{"formula": "CH₂CCHC(CH₂)O adsorbate on Mo(110)", "xc": "rev-vdW-DF2", "closest C(ads)–Mo(surf) contact [Å]": 2.19, "closest O(ads)–Mo(surf) contact [Å]": 2.12, "maximum C–C bond distance in the adsorbate [Å]": 1.50, "r(C–O) within the adsorbate [Å]": 1.39}